Computed values

* orthorhombic TiSi2 (titanium disilicide) in Fddd, no. 70, randomly located nitrogen interstitial defects (N_i), 11.9 per 100 lattice sites, atoms at rest, averaged over directions: LDA + Kubo-Greenwood on PBEsol geometries (remark: not checked against measurements; a cell changed shape, which a film might not allow) residual (zero-temperature) resistivity 163 μΩ·cm, ratio of residual resistivity ρ0 to defect content 14 μΩ cm per % of sites
* orthorhombic PtSi (platinum monosilicide) in Pnma, no. 62, Pt lattice sites left vacant at random, 12.0 per 100 lattice sites, or 24% of the Pt sites, atoms at rest, averaged over directions: LDA + Kubo-Greenwood on PBEsol geometries (remark: not checked against measurements; the perfect host distorts too; part may come from the host's own distortion; a cell changed shape, which a film might not allow) residual (zero-temperature) resistivity 196 μΩ·cm, ratio of residual resistivity ρ0 to defect content 16 μΩ cm per % of sites
* PdSi in Pnma, antisite disorder, long-range order parameter 0.75, where 1 is ordered and 0 random, atoms at rest, averaged over directions: r2SCAN + Kubo-Greenwood on PBEsol geometries (remark: not checked against measurements; a cell changed shape, which a film might not allow) residual (zero-temperature) resistivity 149 μΩ·cm
* cubic HfN (hafnium mononitride) in Fm-3m, no. 225, randomly distributed B_N substitutional defects, 2.9 per 100 lattice sites, or 6% of the N sites, atoms at rest, averaged over directions: r2SCAN + Kubo-Greenwood on PBEsol geometries (remark: not checked against measurements) residual (zero-temperature) resistivity 4.7 μΩ·cm, ratio of residual resistivity ρ0 to defect content 1.6 μΩ cm per % of sites
* cubic Ta (tantalum metal) in Im-3m, no. 229, randomly distributed P_Ta substitutional defects, 3.0 per 100 lattice sites, atoms at rest, averaged over directions: PBEsol + Kubo-Greenwood (remark: not checked against measurements) residual (zero-temperature) resistivity 19.8 μΩ·cm, ratio of residual resistivity ρ0 to defect content 6.6 μΩ cm per % of sites
* cubic TiN (titanium mononitride) in Fm-3m, no. 225, N lattice sites left vacant at random, 5.8 per 100 lattice sites, or 12% of the N sites, atoms at rest, averaged over directions: LDA + Kubo-Greenwood on PBEsol geometries (remark: not checked against measurements) residual (zero-temperature) resistivity 77.8 μΩ·cm, ratio of residual resistivity ρ0 to defect content 13 μΩ cm per % of sites
* tetragonal HfAl3 in I4/mmm, no. 139, anti-site disordering, D022 structure, long-range order parameter 0.00, where 1 is ordered and 0 random, atoms at rest, averaged over directions: LDA + Kubo-Greenwood on PBEsol geometries (remark: not checked against measurements; a cell changed shape, which a film might not allow) residual (zero-temperature) resistivity 117 μΩ·cm
* cubic Mo3Si (trimolybdenum silicide) in Pm-3n, no. 223, anti-site disordering, long-range order parameter 0.75, where 1 is ordered and 0 random, atoms at rest, averaged over directions: r2SCAN + Kubo-Greenwood on PBEsol geometries (remark: not checked against measurements) residual (zero-temperature) resistivity 99.6 μΩ·cm
* W in Im-3m, randomly placed Si atoms on W sites, 12.0 per 100 lattice sites, atoms at rest, averaged over directions: r2SCAN + Kubo-Greenwood on PBEsol geometries (remark: not checked against measurements; spin-orbit coupling, which is left out, would probably raise it) residual (zero-temperature) resistivity 122 μΩ·cm, ratio of residual resistivity ρ0 to defect content 10 μΩ cm per % of sites
* amorphous Ti3Al (a-Ti3Al), melt-quenched, atoms at rest: r2SCAN + Kubo-Greenwood on PBEsol geometries (remark: this method missed its lab check on glasses; a learned potential made the glass) ρ(T → 0) 182 μΩ·cm
* IrAl in Pm-3m, randomly placed interstitial H atoms, 6.1 per 100 lattice sites, atoms at rest, averaged over directions: PBEsol + Kubo-Greenwood (remark: not checked against measurements; over 15% unsure, as the sampled cells differ; the extrapolation to zero broadening is over 20% unsure; spin-orbit coupling, which is left out, would probably raise it; a cell changed shape, which a film might not allow; not fully relaxed) residual (zero-temperature) resistivity 33.5 μΩ·cm, ratio of residual resistivity ρ0 to defect content 5.5 μΩ cm per % of sites
* tetragonal WSi2 (tungsten silicide) in I4/mmm, no. 139, randomly distributed C_Si substitutional defects, 5.8 per 100 lattice sites, or 9% of the Si sites, atoms at rest, averaged over directions: PBEsol + Kubo-Greenwood (remark: not checked against measurements; over 15% unsure, as the sampled cells differ; the extrapolation to zero broadening is over 20% unsure; the host has few or slow carriers, so it may be off severalfold; many defects may have changed form on relaxing; some light atoms bonded to each other) residual (zero-temperature) resistivity 77.8 μΩ·cm, ratio of residual resistivity ρ0 to defect content 13 μΩ cm per % of sites